Task: estimate the DD-PBE0 on r²SCAN geometries result for K interstitial in a-Sc2O3 (defect charge +1, ensemble average over cells) (remark: not checked against measurements; a learned potential made the glass; a lower path may be missing).
Answer: effective migration barrier over 10 Å, measured from the lowest site 3.54 eV

Q: What does r²SCAN give for K interstitial in a-TeO2 (defect charge 0, ensemble average over cells) (remark: not checked against measurements; a learned potential made the glass; charge or spin leaves the guest in some cells; a lower path may be missing)?
A: The effective migration barrier over 10 Å, measured from the lowest site is 1.89 eV.

Q: What does PBEsol on r²SCAN geometries give for a single Sn impurity in porous organosilicate glass (SiCOH) with methyl groups numbering two-thirds of the Si atoms (defect charge 0, ensemble average over cells) (remark: not checked against measurements; the glass is a bond-switching model)?
A: The effective migration barrier over 10 Å, measured from the lowest site is 1.91 eV.

Task: estimate the HSE06 on r²SCAN geometries result for Rh dissolved interstitially in a-SiCN:H with 21% H (defect charge +1, ensemble average over cells) (remark: not checked against measurements; the glass is a bond-switching model; the guest binds to a flaw of the glass in some cells; may be too low, as a lower state was found).
Answer: effective migration barrier over 10 Å, measured from the lowest site 3.41 eV

Task: estimate the HSE06 on r²SCAN geometries result for an extra Ir atom in amorphous SiO2 of low density (charge 0, mean over cells) (remark: not checked against measurements; the glass is a bond-switching model).
Answer: effective migration barrier over 10 Å, measured from the lowest site 2.39 eV

Task: estimate the HSE06 on r²SCAN geometries result for an extra Sb atom in organosilicate glass (SiCOH) with one methyl group to three Si (charge 0, mean over cells) (remark: not checked against measurements; the glass is a bond-switching model).
Answer: effective migration barrier over 10 Å, measured from the lowest site 2.23 eV

Task: estimate the r²SCAN+rVV10 on r²SCAN geometries result for Mg interstitial in a-Ta3N5 (defect charge +2, ensemble average over cells) (remark: not checked against measurements; a learned potential made the glass).
Answer: effective migration barrier over 10 Å, measured from the lowest site 3.32 eV

Q: What does DD-PBE0 on r²SCAN geometries give for Zn interstitial in a-Si2N2O (defect charge 0, ensemble average over cells) (remark: not checked against measurements; a learned potential made the glass; the guest binds to a flaw of the glass in some cells; the glass settles at the lowest site, which raises the barrier)?
A: The effective migration barrier over 10 Å, measured from the lowest site is 3.06 eV.

Q: What does HSE06 on r²SCAN geometries give for a single Rh interstitial in amorphous SiOₓ, x = 1.75 (defect charge +1, ensemble average over cells) (remark: not checked against measurements; the glass is a bond-switching model; an electronic state is unsure)?
A: The effective migration barrier over 10 Å, measured from the lowest site is 2.85 eV.

Task: estimate the DD-PBE0 on r²SCAN geometries result for Ir interstitial in a-Nb2O5 (defect charge +3, ensemble average over cells) (remark: not checked against measurements; a learned potential made the glass; a lower path may be missing; a saddle is unconfirmed; the glass settles at the lowest site, which raises the barrier).
Answer: effective migration barrier over 10 Å, measured from the lowest site 3.12 eV

Task: estimate the PBEsol on r²SCAN geometries result for a single Co interstitial in amorphous SiO2 containing one OH group for every six Si atoms (defect charge +1, ensemble average over cells) (remark: not checked against measurements; the glass is a bond-switching model).
Answer: effective migration barrier over 10 Å, measured from the lowest site 0.86 eV

Task: estimate the DD-PBE0 on r²SCAN geometries result for an extra Ga atom in amorphous LaAlO3 (charge +3, mean over cells) (remark: not checked against measurements; a learned potential made the glass; a lower path may be missing; the glass settles at the lowest site, which raises the barrier).
Answer: effective migration barrier over 10 Å, measured from the lowest site 3.52 eV